Simulation summary

Q: What does r2SCAN+rVV10 on rescaled rev-vdW-DF2 geometries give for substitutional Hf replacing one N atom in the outermost plane of the N-terminated ε-TaN(10-11) surface (Hf relaxes off the site) (remark: the same calculation in rev-vdW-DF2 missed its lab check on pure metals; reference state: metastable, as a structure with a displaced host atom lies over 1 eV lower)?
A: The solute segregation energy (zero at the corresponding site 4.8 Å deep, negative where this site is more stable) is -8.22 eV.

Q: What does RPBE on r2SCAN geometries give for Ni substituting for Ti at the unstable stacking fault for 1/3[-12-10] slip on (10-10) in Ti in P6₃/mmc, #194 (remark: not checked against measurements)?
A: The segregation energy at the site closest to the fault plane (negative = bound) is 0.063 eV and the E_seg at the most stable site near the fault, negative for binding is -0.410 eV.

Q: What does PBEsol on r2SCAN geometries give for Nb substituting for Pt at the unstable stacking fault for 1/6[11-2] slip on (111) in Pt in Fm-3m, #225 (remark: not checked against measurements)?
A: The segregation energy at the site closest to the fault plane (negative = bound) is -0.073 eV and the E_seg at the most stable site near the fault, negative for binding is -0.092 eV.

Q: What does rev-vdW-DF2 give for substitutional Nb at a top-layer Al site of the Al-terminated NiAl(100) surface (remark: this method missed its lab check on pure metals)?
A: The solute segregation energy (zero at the corresponding site 5.7 Å deep, negative where this site is more stable) is -0.34 eV.

Q: What does r²SCAN give for Cr_Hf at the (0001) I2 stacking fault in Hf in P6₃/mmc, #194 (remark: not checked against measurements)?
A: The segregation energy at the site closest to the fault plane (negative = bound) is -0.072 eV and the E_seg at the most stable site near the fault, negative for binding is -0.135 eV.

Task: estimate the r²SCAN result for chromium on a tungsten site at a coherent twin boundary (CTB) on (112) in W in Im-3m, #229 (remark: not checked against measurements; the guest's magnetic state differs between sites).
Answer: segregation energy at the site closest to the fault plane (negative = bound) 0.107 eV and E_seg at the most stable site near the fault, negative for binding -0.121 eV